Computed values

Crystal & Case & Method & Remark & Result \\
\hline
a-In–Ga–Zn–O with cation ratio In:Ga:Zn = 10:1:1 & 6 Ga atoms, defect-free, quenched sample 6 & LAK on r2SCAN geometries & such values missed their lab check; a learned potential made the glass & mean size of the quadrupole coupling C_Q of ⁷¹Ga (over all) 16.7 MHz; mean size of the quadrupole coupling C_Q of ⁷¹Ga (over the 4 bonded to 4 O) 14.3 MHz \\
non-crystalline Ga2O3 & 72 Ga atoms, defect-free, quenched sample 7 & LAK on r2SCAN geometries & such values missed their lab check; a learned potential made the glass & mean size of the quadrupole coupling C_Q of ⁷¹Ga (over all) 16.7 MHz; mean size of the quadrupole coupling C_Q of ⁷¹Ga (over the 37 bonded to 4 O) 16.7 MHz; mean size of the quadrupole coupling C_Q of ⁷¹Ga (over the 29 bonded to 5 O) 16.9 MHz; mean size of the quadrupole coupling C_Q of ⁷¹Ga (over the 6 bonded to 6 O) 15.8 MHz \\